Computed values

transition-state theory on r2SCAN+rVV10 (no better than guessing on published processes) gives the initial uptake of Mo(CO)6 after the inhibitor ethanol (100 Pa; a full layer wherever it stays) on bare Mo(110) versus amorphous Si3N4 with 4.3 NH2 and 4.3 NH per nm² (10 Pa precursor partial pressure) (remark: this method missed its lab check on sticking probabilities; first steps on ideal surfaces, not a film's selectivity; one patch of a glass that a learned potential made; the slab has a lower form; this approach missed its lab check on selectivity; uptake on Mo(110) is rough; uptake on Si3N4 is rough) a log10 of the ratio of the uptake rate on Mo(110) to that on Si3N4 at 150 °C of -11.0, a log10 of the ratio of the uptake rate on Mo(110) to that on Si3N4 at 250 °C of -9.4 and a log10 of the ratio of the uptake rate on Mo(110) to that on Si3N4 at 350 °C of -8.4.